Simulation summary

Calculations on the reaction Ge-O-H* + TiCl4 → Ge-O-TiCl3* + HCl (next cycle's ligand exchange; following O-H* + GeCl4 → O-GeCl3* + HCl and then O-GeCl3* + H2O → O-GeCl2(OH)* + HCl and then O-GeCl2(OH)* + H2O → O-GeCl(OH)2* + HCl and then O-GeCl(OH)2* + H2O → O-Ge(OH)3* + HCl; the grafted Ge is bonded to one O of the surface) on α-cristobalite SiO<sub>2</sub>(101) with a single-silanol density of 4.9 nm⁻² (1.63 nm² surface cell) with r2SCAN+rVV10 yield a slab HOMO energy vs. vacuum before reaction of -8.07 eV, an E<sub>LUMO</sub> − E<sub>vac</sub> of the slab before reaction of -1.60 eV and a change in outward dipole moment per cell from the initial surface to the transition state of -0.15 e Å.
Calculations on the etch step (*Si)(*SiF)SiF2 + H2O(g) → (*Si)SiF2(OH) + *SiHF (H2O breaking the Si-Si chain bond; once the site has reacted with 1 F2) on Si(110), with one F on each top Si atom (1.25 nm² cell) with r2SCAN+rVV10 (remark: its k-points omit Γ, so the gap may be too wide) yield a slab HOMO energy vs. vacuum before the reaction step of -7.08 eV and a vacuum-aligned LUMO level of the starting slab of -5.07 eV.
Calculations on the reaction N-Al(NH2)(OiPr)* + NH3 → N-Al(NH2)2* + iPrOH (co-reactant's ligand exchange; following N-H* + AlMe2(OiPr) → N-AlMe(OiPr)* + CH4 and then N-AlMe(OiPr)* + NH3 → N-Al(NH2)(OiPr)* + CH4; the grafted Al is bonded to one N and two NH2 of the surface) on β-phase Si<sub>3</sub>N<sub>4</sub>(0001) at coverages of 6.0 NH<sub>2</sub> nm⁻² and 6.0 NH nm⁻² (1.50 nm² surface cell) with r2SCAN+rVV10 yield a slab HOMO energy vs. vacuum before reaction of -4.48 eV, an E<sub>LUMO</sub> − E<sub>vac</sub> of the slab before reaction of -0.71 eV, an ε<sub>HOMO</sub> of the product slab relative to the vacuum level after removal of any volatile product of -4.30 eV and an E<sub>LUMO</sub> − E<sub>vac</sub> of the slab after reaction, with any gaseous byproduct removed of -0.74 eV.
Calculations on the etch step (*Ge)2GeBr2 + H2O(g) → (*Ge)GeBr2(OH) + *GeH (H2O breaking the Ge-Ge back bond; once the site has reacted with 1 Br2) on bromine-passivated Ge(100)-2×1 surface with one bromine atom on each dimer atom (1.28 nm² supercell) with r2SCAN+rVV10 (remark: includes the strain of a crowded layer; its k-points omit Γ, so the gap may be too wide; one ligand starts as a bridge to another atom) yield a slab HOMO energy vs. vacuum before the reaction step of -5.96 eV and a vacuum-aligned LUMO level of the starting slab of -4.90 eV.